Calculated properties

GGA-PBE predicts that TaWMo (100) [Fmm2] (slab thickness = 7.9 Å) has a density of electronic states g(E) within roughly 0.2 eV on either side of the Fermi level of 0.976 states/eV per atom.
GGA-PBEsol predicts that Ta3NbC4 [C2/m] has a density of electronic states g(E) within roughly 0.2 eV on either side of the Fermi level of 0.334 states/eV per atom.
GGA-PBEsol gives CuAl4 [Immm] a density of electronic states g(E) within roughly 0.2 eV on either side of the Fermi level of 0.401 states/eV per atom.
WC predicts that CsCl-type RhIn (110) [Pm-3m] (slab thickness = 13.5 Å) has a density of electronic states g(E) within roughly 0.2 eV on either side of the Fermi level of 0.383 states/eV per atom.
DFT-LDA predicts that α-ThSi2-type lanthanum disilicide (100) (slab thickness = 4.3 Å) (remark: doubtful) has a density of electronic states g(E) within roughly 0.2 eV on either side of the Fermi level of 0.362 states/eV per atom.
GGA-PBE gives Co2Pd (110) [I4/mmm] (slab thickness = 5.6 Å) a density of electronic states g(E) within roughly 0.2 eV on either side of the Fermi level of 1.107 states/eV per atom, a degree of spin polarisation around E_F of -73.47 % and a max. atomic spin moment m_s of 2.008 μB.
GGA-PBEsol predicts that rhombohedral molybdenum diboride (11-20) (slab thickness = 4.5 Å) has a density of electronic states g(E) within roughly 0.2 eV on either side of the Fermi level of 0.348 states/eV per atom.
DFT-LDA gives the (001) surface of CoNiSi4 [C2/m] (12.8 Å film) a density of electronic states g(E) within roughly 0.2 eV on either side of the Fermi level of 0.358 states/eV per atom.